DFT results

BEEF-vdW predicts that AlSn3Cu2 (Fmm2) (uniaxial strain ∥ [010]: -1.2%) has a DOS within ~0.2 eV of E_F of 0.395 states/eV per atom, a strain energy of 0.726 meV/atom and a stress along the uniaxial loading direction (positive for tension) of -0.825 GPa.

DFT (r2SCAN) gives ZrAuGe2 (P4/mmm) (remark: doubtful: the k-mesh, or the interpolation on it, may be too coarse) a DOS within ~0.2 eV of E_F of 0.395 states/eV per atom.

r²SCAN+SOC predicts that Ti2Si (I4/mcm) has a DOS within ~0.2 eV of E_F of 0.443 states/eV per atom.

DFT (r2SCAN) gives TaZr2CN2 (I4mm) a DOS within ~0.2 eV of E_F of 0.280 states/eV per atom, an orientationally averaged unscreened plasma frequency of 6.652 eV, an ω_p (basal plane) of 7.728 eV, an intraband plasma energy for polarisation parallel to the c axis of 3.648 eV, an orientationally averaged ρλ figure of merit of 9.620 10⁻¹⁶ Ω m² and a basal-plane ρλ of 7.388 10⁻¹⁶ Ω m².

MS-B86bl gives ScPo (P63/mmc) (remark: doubtful: it relaxed to a cell whose proportions differ from the given one's by over 8%) a DOS within ~0.2 eV of E_F of 0.827 states/eV per atom and a Fermi velocity averaged over the Fermi surface of 2.849 10⁵ m/s.

HISS predicts that In4NPAs2 (R3m) has a DOS within ~0.2 eV of E_F of 0.039 states/eV per atom.

r²SCAN+rVV10 predicts that TaRhNiAu (I-4m2) has a DOS within ~0.2 eV of E_F of 0.373 states/eV per atom and a Fermi velocity averaged over the Fermi surface of 5.248 10⁵ m/s.

HSE12s gives V2GaC (R3m) a DOS within ~0.2 eV of E_F of 0.460 states/eV per atom and a Fermi velocity averaged over the Fermi surface of 3.895 10⁵ m/s.

hybrid DFT (HSE06) predicts that BaAgZn2Ga (Imm2) (under an applied pressure of 3 GPa) has a DOS within ~0.2 eV of E_F of 0.348 states/eV per atom.

revTPSS predicts that B11 TiAg (P4/nmm) (+1.2% shear strain between [100] and [001]) has a DOS within ~0.2 eV of E_F of 0.444 states/eV per atom, a Fermi velocity averaged over the Fermi surface of 4.068 10⁵ m/s, a strain energy of 0.557 meV/atom and a shear stress component of 0.905 GPa.

DFT-PBEsol predicts that B2 PdAl (Pm-3m) (remark: doubtful: the cell isn't fully relaxed) has a DOS within ~0.2 eV of E_F of 0.474 states/eV per atom and a Fermi velocity averaged over the Fermi surface of 5.849 10⁵ m/s.

hybrid DFT (HSE06) predicts that GeSiC (P3m1) has a DOS within ~0.2 eV of E_F of 0.144 states/eV per atom.